DFT results

amorphous Ga-Zn mixed oxide with a molar Ga-to-Zn ratio of 2:1, Ga atom (bonded to 4 O; 2.94 Å from the defect) at interstitial H (charge +1; as a hydroxyl; nearest metals Ga at 2.3 Å, Zn at 2.5 Å, Zn at 2.5 Å, Ga at 2.9 Å and Ga at 3.1 Å) / LAK on r2SCAN geometries (remark: such values missed their lab check; a learned potential made the glass) / quadrupole coupling C_Q of ⁷¹Ga -8.1 MHz
amorphous In-Ga mixed oxide with a molar In-to-Ga ratio of 1:5, Ga atom (bonded to 5 O; 2.36 Å from the defect) at an O vacancy holding one H (charge +1; as H on metal; the missing O was bonded to 3 Ga; nearest metals Ga at 1.9 Å, Ga at 2.1 Å, Ga at 2.4 Å, Ga at 3.4 Å and Ga at 3.6 Å) / LAK on r2SCAN geometries (remark: such values missed their lab check; a learned potential made the glass; includes a lasting rearrangement of the glass) / quadrupole coupling C_Q of ⁷¹Ga 32.9 MHz
amorphous Ga-Zn mixed oxide with a molar Ga-to-Zn ratio of 5:1, Ga atom (bonded to 4 O; 3.83 Å from the defect) at interstitial H (charge +1; as a hydroxyl; nearest metals Ga at 2.3 Å, Ga at 2.4 Å, Ga at 2.6 Å, Zn at 2.6 Å and Ga at 3.1 Å) / LAK on r2SCAN geometries (remark: such values missed their lab check; a learned potential made the glass) / quadrupole coupling C_Q of ⁷¹Ga -10.6 MHz
amorphous In-Ga oxide (In:Ga = 1:2), Ga atom (bonded to 5 O; 2.98 Å from the defect) at interstitial H (charge +1; as a hydroxyl; nearest metals Ga at 2.3 Å, Ga at 2.5 Å, Ga at 2.6 Å, In at 2.8 Å and In at 2.9 Å) / LAK on r2SCAN geometries (remark: such values missed their lab check; a learned potential made the glass) / quadrupole coupling C_Q of ⁷¹Ga 14.8 MHz